We ran ωB97M-V without VV10//ωB97X-D3(BJ) on gaseous SnH3(OiPr) (name: trihydrido(isopropoxo)tin) (remark: not checked against measurements) and found that its isotropic static electronic polarizability is 12.4 Å^3.

When gaseous SnMe(OH)3 (name: trihydroxo(methyl)tin) is calculated with ωB97M-V//ωB97X-D3(BJ) (remark: not checked against measurements), the vertical ionization energy is 10.82 eV, the adiabatic IP is 9.98 eV, the electron affinity E(optimized neutral) − E(optimized anion) is 0.44 eV and the vertical photodetachment energy of the anion is 2.05 eV.

We ran ωB97M-V/C-PCM//B3LYP-D4 on the aqueous-phase reaction of the HF2⁻ anion with the cyclic silicon nitride cluster Si(OH)2NH(SiH2NH) that breaks the Si–N bond of Si(OH)2-NH (1 M etchant, 3 more waters treated explicitly, associative channel) (remark: this method missed its lab check) and found that its ΔGRC relative to isolated reactants (T = 25 °C) is 32.8 kJ/mol, its ΔG of TS1 for Si-F bond formation at 25 °C with respect to the separate reactants is 50.3 kJ/mol, its Gibbs free energy of the intermediate (adduct) relative to the separated reactants at 25 °C is -60.6 kJ/mol, its G(TS2) − G(separated reactants) for the Si–N bond-breaking step at 25 °C is -50.0 kJ/mol and its relative Gibbs energy of the post-reaction complex (25 °C, separated reactants as zero) is -102.0 kJ/mol.

When a C atom (in C4H10Ga; bonded to 2 H, C and Ga; one of 2 alike) of the adsorbed product of the step O-H* + GaEt3 → O-GaEt2* + C2H6 on hydroxylated wurtzite ZnO(0001), with 5.6 bridging OH per nm² (coverage 0.92 per nm²) is calculated with r²SCAN ΔSCF on r²SCAN+rVV10 geometries (remark: its lab check passed, but had no case like this; the slab has an unscreened polarization field; the slab's own field lowers the top's lines by roughly 0.2 eV against the substrate's; the product may have lower forms), the C 1s binding energy (referenced to the vacuum level of the adsorbate-free surface, calibrated to one measured line) is 287.06 eV.

When polar orthorhombic (Pca21) Hf0.5Zr0.5O2 with Sc on 12.5% of the cation sites and Nb on 12.5% of the cation sites (stress-free, one quasi-random Hf12Zr12Sc4Nb4O64 cell, lowest unconstrained path found for polarization reversal in 32 formula units) is calculated with LDA (remark: not checked against measurements), the polarisation switching barrier is 48.5 meV per formula unit.

We ran r²SCAN on an O atom (bonded to 2 In and 2 Zn; 3.31 Å from the defect) at interstitial H (charge -1; as a hydroxyl; nearest metals In at 2.6 Å, Zn at 2.7 Å, In at 2.8 Å, Zn at 2.8 Å and Zn at 2.9 Å) in non-crystalline In-Zn oxide of metal composition In:Zn = 1:2 (remark: such values missed their lab check; a learned potential made the glass; metals trap two of the electrons, and in HSE06 such forms are almost never as stable as charge +1; includes a lasting rearrangement of the glass) and found that its ¹⁷O C_Q is -1.92 MHz and its asymmetry ηQ of the quadrupole coupling tensor is 0.67.

When gas-phase FeCl(CO)2 fragmenting into Fe(CO)2 and atomic chlorine is calculated with ωB97M-V//ωB97X-D3(BJ) (remark: not checked against measurements; the double hybrid and the other functionals disagree; a ground state's spin is unsure), the BDE(0 K) is 4.28 eV.

When B on Si's site next to Sn on Si's site in α-quartz SiO2 (P3221) (charge 0, spin 1/2, about C1 symmetry, nucleus: O with 1 B at 1.49 Å and 1 Si at 1.65 Å, 2.1 Å from the atom with the most spin) is calculated with HSE, the p contribution to the site's PAW-sphere spin magnetisation is 0.370 electrons.

When a freestanding (110)-oriented ZrO2 thin film 8 cation layers thick, cut from the ferroelectric orthorhombic Pca2_1 phase (polar axis along c, 3 O replaced by NH on each surface per 37 Å² cell) is calculated with one-shot HSE06 on r²SCAN+rVV10 orbitals and geometries (remark: not checked against measurements; sensitive to the arrangement of H; the k-mesh can miss a band edge), the electron affinity (EA) from the bulk conduction band minimum, higher-vacuum-level face is 1.19 eV and the χ (bulk CBM, lower-E_vac side) is 0.74 eV.

We ran rev-vdW-DF2//r²SCAN+rVV10 on the reaction Ru(EtCp)2 → Ru(EtCp)* + EtCp* (Ru(EtCp)2 = bis(ethylcyclopentadienyl)ruthenium) on bare amorphous Al2O3 substrate (cell footprint 1.11 nm²) (remark: r2SCAN+rVV10 missed its lab check on barriers; one patch of a glass that a learned potential made; the saddle covers only part of the step) and found that its ETS − E(separated reactants) is 0.70 eV.

We ran r²SCAN+rVV10 with HSE06 band edges on Ga on Ge's site in alpha-GeSe (Pnma) (remark: this method missed its lab check) and found that its q_max (stable charge states) is 1 e and its lower limit of the stable charge states is -1 e.

We ran HSE on a Ge dangling bond with three Ge back-bonds in the near-interface region of Ge(001) covered by GeO2 (1.5 Å into the Ge from interface 2, total charge 0, reaction: Ge• + HF → Ge-F + H) (remark: one path at one site in one model; the released atom ends up bonded, not free; not checked against measurements) and found that its relative energy of the final state (zero: separated neutral dangling bond and HF gas molecule) is 0.75 eV and its E(separated products) − E(separated reactants) is 1.83 eV.